Calculated properties

Crystal; Symmetry; Method; Result
hexagonal RePbO₃; P6₃mc; DFT-PBEsol; "mass density 9.284 g/cm³; mean nearest-neighbour (NN) spacing 2.063 angstrom; unit cell dimension a 5.818 angstrom; c-axis length 5.386 angstrom; avg. NN distance at the Pb site (3 neighbors) 2.325 angstrom"
SiSn; P63/mmc; DFT (LDA); "mass density 5.648 g/cm³; mean nearest-neighbour (NN) spacing 2.795 angstrom; unit cell dimension a 3.768 angstrom; c-axis length 7.019 angstrom; min. NN distance for Sn 2.795 angstrom"
hexagonal AlB₃N₂P₂; P6̄m2; rev-vdW-DF2; "mass density 2.290 g/cm³; mean nearest-neighbour (NN) spacing 1.765 angstrom; unit cell dimension a 3.057 angstrom; avg. NN distance at the Al site (3 neighbors) 1.765 angstrom"
HfMg2; Fd-3m; DFT-PBEsol; "mass density 5.990 g/cm³; mean nearest-neighbour (NN) spacing 2.975 angstrom; unit cell dimension a 7.956 angstrom; avg. NN distance at the Hf site (16 neighbors) 3.335 angstrom"